ordered Mg0.5Cd0.25Zn0.25O (space group P3m1, trigonal) (+2.4% biaxial strain parallel to (0001)) was studied in DFT (r2SCAN) (remark: doubtful), where its static dielectric constant equals 8.1.

InCuSn8 (space group C222, orthorhombic) was studied in PET-OMat-S (machine-learned potential), where its lowest optical phonon at the zone centre (negative if imaginary) equals -25.48 cm⁻¹.

PO2 (space group P21/c) was studied in DD-r2SCANH, where its calculated smallest direct gap equals 7.979 eV.

Within DFT (r2SCAN), BaMg4GeSi2 (space group P4/mmm, tetragonal) is found to have a density of states within about 0.2 eV of the Fermi level of 0.118 states/eV per atom, a shear modulus (Hill average) of 47.46 GPa, a Young's modulus (Hill average) of 110.6 GPa, an elastic constant C11 of 119.1 GPa, an elastic constant C12 of 21.77 GPa and an elastic constant C13 of 26.47 GPa.